First-principles data

## C3 N1 Ti3 V1 in I4132
DFT (PBEsol) results
net spin moment: 0.00 μB/atom

## Cu4 Ga6 Hf1 Ni2 in Immm
DFT (PBEsol) results
net spin moment: 0.00 μB/atom

## Al1 Ga11 O18 in Cm
HISS results
computed electronic band gap at the HISS level: 5.55 eV

## Cs1 O2 Sb1 in C2/c, Sn-on-Sb substitution
r2SCAN+rVV10, against HSE06's band edges results
donor ionization energy ΔED from the conduction band edge: 2.85 eV
dopant acceptor ionization energy EA − EV: 1.39 eV
deepest defect energy level (above the VBM or below the CBM, whichever is closer): 1.39 eV

## HgMn4In2Te4O24 in P-1
r2SCAN+U results
bulk elastic modulus: 108 GPa

## Ba1 Cu2 O4 in P4/mnc
r2SCAN+rVV10 results
D_calc: 5.04 g cm⁻³
energy above the lowest-energy combination of other phases: 58 meV/atom
cohesion energy: 4.54 eV atom⁻¹

## As1 Bi1 O5 Si1 in P-1
DFT (r2SCAN) results
G-modulus: 9 GPa
Young modulus: 23 GPa

## W6AlGe in Pmma, (001) surface
DFT (r2SCAN) results
surface formation energy: 1.63 J m⁻²

## Zr6CuAu2 in Fmmm
DFT (r2SCAN) results
computed Eg: 0.00 eV

## Co4Sc3Cr2V3O16 in P21
DFT (r2SCAN) results
mean atomic volume: 10.9 Å³ per atom

## NiRhSnTe in P21/m
DFT (r2SCAN) results
mean atomic volume: 18.4 Å³ per atom

## Cl4 K1 Tb1 in P4/nbm
r2SCAN+rVV10 results
conduction-band density of states effective mass: 1.44 mₑ
hole density-of-states effective mass: 8.83 mₑ
minimum energy separation to the next conduction band for states near the CBM: 0.49 eV
electron effective mass in the lightest direction: 0.72 mₑ
largest principal value of the conduction-band effective mass tensor: 2.18 mₑ
energy separation between the CBM and the opposite-spin conduction band edge: 0.00 eV